Simulation summary

Si (Fd-3m) substitutionally doped with 1.5×10²¹ cm⁻³ Cd (3.12 at.%), periodic array of neutral dopants, at the undoped r2SCAN lattice, no spin-orbit coupling by HSE06 on r2SCAN geometries (remark: not checked against measurements; its carriers are neither clearly free nor bound) => doping-induced conduction band edge shift (aligned at the host cores) 0.142 eV, spectral weight retained by the conduction band edge 94 %, Cd-projected weight of the conduction-band edge 3.4 %
4H-SiC (space group P6₃mc) in which Be replaces 6.25% of the Si atoms (3.0×10²¹ cm⁻³), periodic array of neutral dopants, site beside 4 C (hexagonal), at the undoped r2SCAN lattice, site symmetry 3m, no spin-orbit coupling by TASK on r2SCAN geometries (remark: not checked against measurements; another form is close in energy, and other methods may prefer it; its carriers are neither clearly free nor bound) => doping-induced conduction band edge shift (aligned at the host cores) 0.277 eV, spectral weight retained by the conduction band edge 98 %, Be-projected weight of the conduction-band edge 0.5 %, spin splitting at the bottom of the conduction band (E<sub>minority</sub> − E<sub>majority</sub>) 0.013 eV